Simulation summary

Calculations on the reaction N2O* → N2* + O* on Ru(0001) precovered with 5.9 Cl per nm² (1.02 nm² cell) with rev-vdW-DF2 (remark: the saddle is mainly another motion than the bond's breaking) yield a N-O bond length in the transition state (breaking bond) of 1.24 Å, a transition-state imaginary-mode wavenumber with immobile slab atoms, sign dropped of 149 cm^-1, a net QTAIM charge on the adsorbate in the transition state of -0.43 e and a ZPE difference between transition state and initial state of -0.05 eV.
With rev-vdW-DF2, we obtain for the reaction NO* → N* + O* on Al/Cu-terminated η2-CuAl(001) (axes b < c < a) a N-O bond length in the transition state (breaking bond) of 1.84 Å, a transition-state imaginary-mode wavenumber with immobile slab atoms, sign dropped of 454 cm^-1, a net QTAIM charge on the adsorbate in the transition state of -2.48 e and a ZPE difference between transition state and initial state of -0.03 eV.